First-principles data

vdW-DF-C09 predicts that VPd2Au intermetallic (space group P4/mmm) has an average volume per atom of 14.8 Å³/atom.

HSE12 predicts that Y4AsN3 (space group Pm-3m) has an average volume per atom of 17.3 Å³/atom.

HSE06 hybrid DFT gives BaSrSc4S4Se4 (space group C222) (at 4 GPa) an average volume per atom of 26.1 Å³/atom.

HSE12s gives CaAg5Mg (space group I-4m2) an average volume per atom of 20.6 Å³/atom.

SevenNet-l3i5+D3(BJ) (machine-learned potential) gives KAgO2 (potassium silver oxide) (space group C2/c) an average volume per atom of 19.6 Å³/atom.

MACE-MPA-0 (machine-learned potential) gives Sr8Sb3As (space group Amm2) an average volume per atom of 36.8 Å³/atom.

MS1 gives Ba2AgCu intermetallic (space group P4/mmm) an average volume per atom of 32.3 Å³/atom.

HSE12s predicts that ZrIrAgAl intermetallic (space group F-43m) has an average volume per atom of 16.7 Å³/atom.

DFT-LDA predicts that BaCa2P2 (barium calcium phosphide) (space group P-3m1) has an average volume per atom of 29.0 Å³/atom.

HSE06 hybrid DFT predicts that Ti3NbRu4 intermetallic (space group Pmmm) has an average volume per atom of 14.6 Å³/atom.

r²SCAN+rVV10 predicts that LuSi2NbO8 (space group I-4) has an average volume per atom of 9.7 Å³/atom.

rVV10 gives V4Se4BrCl3 (space group Cm) an average volume per atom of 22.4 Å³/atom.

r2SCAN meta-GGA gives LiLu2RuO6 (space group P21/c) (-2.4% uniaxial strain along [010]) an average volume per atom of 10.9 Å³/atom.

r²SCAN+SOC gives Zn5S3SeTe (space group R3m) (under biaxial strain of +3% in the (10-10) plane) an average volume per atom of 22.7 Å³/atom.

SCAN gives Y2PtAg intermetallic (space group P4/mmm) an average volume per atom of 22.0 Å³/atom.

DFT (PBEsol) gives ScNbS4 (space group P2/c) an average volume per atom of 20.4 Å³/atom.